How well do first-principles methods describe Ta5Ge3 (I4/mcm)?

Lattice constant a
- lab: 6.6 Å (α, tetragonal)
- lab: 6.599 Å (α)
- calculated, BLYP: 6.752 Å
- calculated, r²SCANh: 6.614 Å
- calculated, GGA-PBE: 6.666 Å
- calculated, optB88-vdW: 6.662 Å
- calculated, r²SCAN: 6.63 Å
- calculated, optB86b-vdW: 6.629 Å
- calculated, rev-vdW-DF2: 6.635 Å
- calculated, MS2: 6.585 Å
- calculated, revTPSS: 6.593 Å
- calculated, vdW-DF2: 6.799 Å
- calculated, HSE: 6.617 Å
- calculated, DFT-LDA: 6.553 Å
- calculated, LAK: 6.688 Å
- calculated, PBE0: 6.617 Å